PBEsol predicts that Ca2CoNi3 intermetallic in C2/m has a calculated density of 5.948 g/cm^3, an average nearest-neighbor distance of 2.616 Å, a unit-cell edge length a of 8.564 Å, a lattice parameter b of 5.035 Å, a c-axis lattice parameter of 4.943 Å and a conventional-cell β of 124.4 degrees.
r2SCAN predicts that FeNiPt6 intermetallic in I4/mmm has a calculated density of 18.46 g/cm^3, an average nearest-neighbor distance of 2.654 Å, a unit-cell edge length a of 3.887 Å, a c-axis lattice parameter of 15.30 Å and an average nearest-neighbor distance at the 12-coordinate Ni site of 2.664 Å.
PBEsol gives Co7Ga intermetallic in I4/mmm a calculated density of 9.377 g/cm^3, an average nearest-neighbor distance of 2.426 Å, a unit-cell edge length a of 3.488 Å, a c-axis lattice parameter of 14.04 Å and a mean first-shell distance ⟨R⟩ for the Co site of 2.563 Å.
r2SCAN+D3(BJ) predicts that ordered ZrS1.5Se0.5 in Pm has a calculated density of 4.216 g/cm^3, an average nearest-neighbor distance of 2.579 Å, a unit-cell edge length a of 5.948 Å, a lattice parameter b of 3.698 Å, a c-axis lattice parameter of 6.403 Å and a conventional-cell β of 90.14 degrees.
r2SCAN gives In2SnS4 (indium tin sulfide) in Cmcm a calculated density of 5.075 g/cm^3, an average nearest-neighbor distance of 2.614 Å, a unit-cell edge length a of 3.888 Å, a lattice parameter b of 12.64 Å, a c-axis lattice parameter of 12.69 Å and an average nearest-neighbor distance at the 6-coordinate In site of 2.656 Å. In experiments on In11Sn5.5S22 (alloy), the density is 4.98 g/cm³ (single crystal, experimental density).
r2SCAN gives Ge4SnS2Se3 in R-3m a calculated density of 5.351 g/cm^3, an average nearest-neighbor distance of 2.775 Å, a unit-cell edge length a of 3.958 Å, a c-axis lattice parameter of 48.74 Å and an average nearest-neighbor distance at the 6-coordinate Ge site of 2.767 Å.
PBEsol predicts that Na3Mg4Y intermetallic in P4/mmm has a calculated density of 1.912 g/cm^3, an average nearest-neighbor distance of 3.304 Å, a unit-cell edge length a of 3.304 Å, a c-axis lattice parameter of 20.29 Å and an average nearest-neighbor distance at the 14-coordinate Na site of 3.604 Å.
r2SCAN predicts that Ru4NbC3N2 in R-3m has a calculated density of 8.966 g/cm^3, an average nearest-neighbor distance of 2.084 Å, a unit-cell edge length a of 3.163 Å, a c-axis lattice parameter of 35.99 Å and an average nearest-neighbor distance at the 6-coordinate Ru site of 2.172 Å.
r2SCAN gives Mg2TiAu2Ga2 intermetallic in R-3m a calculated density of 8.352 g/cm^3, an average nearest-neighbor distance of 2.665 Å, a unit-cell edge length a of 4.344 Å, a c-axis lattice parameter of 22.98 Å and an average nearest-neighbor distance at the 14-coordinate Ti site of 2.951 Å.
r2SCAN predicts that Sr3NiN2O in P4/mmm (remark: not the ground state) has a calculated density of 4.827 g/cm^3, an average nearest-neighbor distance of 2.215 Å, a unit-cell edge length a of 3.779 Å, a c-axis lattice parameter of 8.807 Å and a mean first-shell distance ⟨R⟩ for the Sr site of 2.654 Å.
r2SCAN predicts that Ru2PdNiSiGe3 in Pm has a calculated density of 8.795 g/cm^3 and an average nearest-neighbor distance of 2.419 Å.
r2SCAN predicts that Fe3AlSiGe in P4/nmm has a calculated density of 7.426 g/cm^3, an average nearest-neighbor distance of 2.391 Å, a unit-cell edge length a of 3.967 Å and a c-axis lattice parameter of 8.392 Å.